Y6In2O (Fm-3m) was studied in r2SCAN (remark: the magnetic order is undecided), where its highest magnetic moment on any atom equals 0.18 μB, its volume magnetization μ0M equals 0.18 T, its absolute DOS spin polarization at EF equals 62 % and its energy change from FM to the most stable non-FM ordering equals 1 meV per magnetic atom.

Within r2SCAN, Ni3PdAu2 (C2/m) is found to have a highest magnetic moment on any atom of 0.95 μB, a volume magnetization μ0M of 0.35 T, an absolute DOS spin polarization at EF of 59 % and an energy change from FM to the most stable non-FM ordering of 9 meV per magnetic atom.